A substitutional S impurity at the N site (site 3 of 7) in ScGa$_{3}$Al$_{3}$N$_{7}$ (Cm) (substituted fraction x = 1/21) was studied in r²SCAN+D3(BJ) (remark: doubtful: it includes the strain energy of another functional's geometry), where its energy of substitution equals 2.39 eV.
A substitutional Hf impurity at the Sc site in Sc$_{4}$RuIr$_{3}$ (I4/mmm) (substituted fraction x = 1/16) was studied in DFT (r2SCAN), where its energy of substitution equals -0.31 eV.
W substituting for Re in ReSTe (F-43m) (1 in 16) was studied in PET-OMAD-S (machine-learned potential), where its energy of substitution equals -0.45 eV.
A substitutional Ag impurity at the Ge site in thortveitite-type Sc$_{2}$Ge$_{2}$O$_{7}$ (substituted fraction x = 1/6) was studied in WC (remark: doubtful: it includes the strain energy of another functional's geometry), where its energy of substitution equals 6.87 eV.
Nitrogen on the oxygen site (NO) (3-fold site) in M-EuTaO4 (1 out of 16) was studied in SevenNet-l3i5 (machine-learned potential), where its energy of substitution equals 4.66 eV.
Y substituting for La in La2Pt6PdB (R-3m) (1 in 8) was studied in rMS-RPBEl (remark: doubtful: it includes the strain energy of another functional's geometry), where its energy of substitution equals 0.16 eV.
A substitutional Si impurity at the C site in TiTaC$_{2}$ (I4$_{1}$/amd) (substituted fraction x = 1/16) was studied in hybrid DFT (HSE06) (remark: doubtful: it includes the strain energy of another functional's geometry), where its energy of substitution equals 4.01 eV.
A substitutional Pb impurity at the As site in AsP (P2$_{1}$/m) (substituted fraction x = 1/16) was studied in rVV10, where its energy of substitution equals 0.35 eV.
Within PET-OMat-S (machine-learned potential), Pt substituting for Na in NaAg2BiBr6 (R3) (1 in 4) is found to have an energy of substitution of 4.73 eV.
A substitutional P impurity at the Bi site in SrPd$_{2}$Bi (R$\bar{3}$m) (substituted fraction x = 1/8) was studied in PET-OMat-S (machine-learned potential), where its energy of substitution equals 0.01 eV.
Sc substituting for Hf (15-fold site) in Hf5AlSn2 (C2/c) (1 in 20) was studied in hybrid DFT (HSE06), where its energy of substitution equals -0.13 eV.
Within DFT (r2SCAN), Mo substituting for Pt in PtCu3 (Pm-3m) (1 in 8) is found to have an energy of substitution of 2.54 eV.
Within DFT-LDA, a substitutional Pd impurity at the Mo site in scheelite-type CaMoO$_{4}$ (substituted fraction x = 1/4) (remark: doubtful: it includes the strain energy of another functional's geometry) is found to have an energy of substitution of 11.09 eV.
Sc substituting for Mg (site 2 of 2) in clinopyroxene MgGeO3 (C2/c) (1 in 8) was studied in DFT (r2SCAN) (remark: doubtful), where its energy of substitution equals -0.20 eV.
Within SevenNet-0 (machine-learned potential), Bi substituting for Te in Cd2HgSe2Te (Imm2) (1 in 5) is found to have an energy of substitution of 0.84 eV.
Within hybrid DFT (HSE06), a substitutional Mg impurity at the Ag site in Ca$_{5}$Ag$_{2}$Cd (Fmmm) (substituted fraction x = 1/8) is found to have an energy of substitution of 0.75 eV.
Within DFT (r2SCAN), a substitutional Au impurity at the Zn site in Ba$_{3}$Pd$_{4}$Zn$_{4}$ (I$\bar{4}$2m) (substituted fraction x = 1/12) is found to have an energy of substitution of -0.38 eV.
Within MACE-MPA-0 (machine-learned potential), a substitutional Pb impurity at the Si site in wurtzstannite Cu$_{2}$ZnSiSe$_{4}$ (substituted fraction x = 1/4) is found to have an energy of substitution of 1.00 eV.
Within DFT (PBEsol), a substitutional Al impurity at the Ti site (15-fold site) in Ti$_{2}$Nb$_{4}$Co$_{7}$ (R3m) (substituted fraction x = 1/8) is found to have an energy of substitution of -0.16 eV.
Within WC, a substitutional Au impurity at the Pd site in NbRh$_{2}$Pd (P4/mmm) (substituted fraction x = 1/8) (remark: doubtful: it includes the strain energy of another functional's geometry) is found to have an energy of substitution of 0.46 eV.
A substitutional Co impurity at the In site in In$_{2}$Si$_{2}$O$_{7}$ (C2/m) (substituted fraction x = 1/6) was studied in r²SCAN+rVV10, where its energy of substitution equals 2.66 eV.
A substitutional Ti impurity at the Bi site in BaCuBiTe$_{3}$ (P$\bar{1}$) (substituted fraction x = 1/6) was studied in BEEF-vdW (remark: doubtful: it includes the strain energy of another functional's geometry), where its energy of substitution equals -0.82 eV.
A substitutional Al impurity at the Hg site (site 1 of 2) in CuHg$_{2}$BS$_{4}$ (I$\bar{4}$) (substituted fraction x = 1/8) was studied in DFT (PBEsol), where its energy of substitution equals -1.20 eV.
Within PBEsol+D3(BJ), a substitutional Se impurity at the S site (site 1 of 3) in ordered GaTe$_{0.25}$S$_{0.75}$ (Cm) (substituted fraction x = 1/12) (remark: doubtful: it includes the strain energy of another functional's geometry) is found to have an energy of substitution of 0.35 eV.